{"compound": "Ba₂HTeF", "space_group": "#119", "method": "r2SCAN+rVV10", "ab-plane hole mass [m_e]": 0.72}